First-principles data

| Compound | Symmetry | System | Functional | Reductive stability limit versus aluminum metal [V] | Al capacity of the first reduction step [mAh/g] |
|---|---|---|---|---|---|
| Ti3C2As | No. 194 | metal: Al | r2SCAN meta-GGA | 0.13 | 166 |